At the r2SCAN meta-GGA level, ZrBeP [P6_3/mmc] shows a crystallographic density Dx of 5.30 g/cm3, an energy above the convex hull of competing phases of 167 meV atom⁻¹, a cohesion energy of 5.18 eV per atom and a total density of states (TDOS) at EF of 0.46 per eV per atom.
At the r2SCAN meta-GGA level, Sc3VN4 [P6_3/mmc] shows a crystallographic density Dx of 4.76 g/cm3, an energy above the convex hull of competing phases of 64 meV atom⁻¹ and a cohesion energy of 6.39 eV per atom.
According to r2SCAN+rVV10, BaSnSb2 [I-42d] has a crystallographic density Dx of 5.53 g/cm3, an energy above the convex hull of competing phases of 117 meV atom⁻¹, a cohesion energy of 3.36 eV per atom and a total density of states (TDOS) at EF of 0.06 per eV per atom.
According to rev-vdW-DF2, BiTe5 [Cmcm] has a crystallographic density Dx of 7.09 g/cm3, an energy above the convex hull of competing phases of 61 meV atom⁻¹ and a total density of states (TDOS) at EF of 0.52 per eV per atom.
At the r2SCAN meta-GGA level, Ni9In6Ga2Sn [P6/mmm] shows a crystallographic density Dx of 8.31 g/cm3, an energy above the convex hull of competing phases of 28 meV atom⁻¹, a cohesion energy of 3.86 eV per atom and a total density of states (TDOS) at EF of 0.44 per eV per atom.
At the r2SCAN meta-GGA level, Sc2SiBSe [P6_3/mmc] shows a crystallographic density Dx of 4.37 g/cm3, an energy above the convex hull of competing phases of 73 meV atom⁻¹, a cohesion energy of 5.44 eV per atom and a total density of states (TDOS) at EF of 0.31 per eV per atom.
At the r2SCAN meta-GGA level, Mg3Zr12N16 [Im-3m] shows a crystallographic density Dx of 6.23 g/cm3, an energy above the convex hull of competing phases of 11 meV atom⁻¹, a cohesion energy of 6.64 eV per atom and a total density of states (TDOS) at EF of 0.16 per eV per atom.
According to r2SCAN meta-GGA, Cu4Mg2HfTiO8 [C2] has a crystallographic density Dx of 5.75 g/cm3, an energy above the convex hull of competing phases of 36 meV atom⁻¹ and a cohesion energy of 5.55 eV per atom.
At the rev-vdW-DF2 level, BaAlSi [P4/nmm] shows a crystallographic density Dx of 4.12 g/cm3, an energy above the convex hull of competing phases of 91 meV atom⁻¹ and a total density of states (TDOS) at EF of 0.86 per eV per atom.
According to r2SCAN meta-GGA, Nb3Mo2Tc3 [Pmmm] has a crystallographic density Dx of 9.97 g/cm3, an energy above the convex hull of competing phases of 34 meV atom⁻¹, a cohesion energy of 6.45 eV per atom and a total density of states (TDOS) at EF of 0.34 per eV per atom.
At the r2SCAN meta-GGA level, Li5NbO5 [C2/m] shows a crystallographic density Dx of 3.24 g/cm3, an energy above the convex hull of competing phases of 10 meV atom⁻¹ and a cohesion energy of 5.05 eV per atom.
At the r2SCAN meta-GGA level, Ba2CaAgHf3TaO12 [P1] shows a crystallographic density Dx of 8.12 g/cm3 and a cohesion energy of 6.79 eV per atom.
At the r2SCAN meta-GGA level, LiIn5P4Te2 [R3m] shows a crystallographic density Dx of 4.76 g/cm3, an energy above the convex hull of competing phases of 77 meV atom⁻¹, a cohesion energy of 3.07 eV per atom and a total density of states (TDOS) at EF of 0.09 per eV per atom.
According to r2SCAN meta-GGA, Ni7Zn [Fm-3m] has a crystallographic density Dx of 9.22 g/cm3, an energy above the convex hull of competing phases of 13 meV atom⁻¹, a cohesion energy of 4.28 eV per atom and a total density of states (TDOS) at EF of 0.96 per eV per atom.
At the r2SCAN meta-GGA level, Li3In2GaTe6 [I-42d] shows a crystallographic density Dx of 4.66 g/cm3, an energy above the convex hull of competing phases of 2 meV atom⁻¹ and a cohesion energy of 2.93 eV per atom.
At the r2SCAN+rVV10 level, B2AsP [R3m] shows a crystallographic density Dx of 4.20 g/cm3, an energy above the convex hull of competing phases of 25 meV atom⁻¹ and a cohesion energy of 5.09 eV per atom.